{"compound": "clean (110) surface of tungsten", "system": "surface W atom (bonded to 10 W, and to 2 C of the adsorbate; level with the adsorbate-free surface's top heavy atom) beside reacted W(CO)6 (split into C5O5W (on W) and CO (on W)), areal coverage of 0.88 per square nanometer", "method": "r2SCAN ΔSCF on r2SCAN+rVV10 geometries", "remark": "its lab check passed, but had no case like this; other products may be lower", "binding energy Eb of the tungsten 4f7/2 level with respect to the Fermi energy after calibration to one experimental line [eV]": 31.03, "W 4f7/2 chemical shift referenced to the substrate's own W 4f7/2 line [eV]": -0.36, "ΔBE_initial(W 4f7/2) vs. substrate peak [eV]": -0.27, "W 4f7/2 XPS shift due to final-state effects, measured from the substrate's own peak [eV]": -0.09}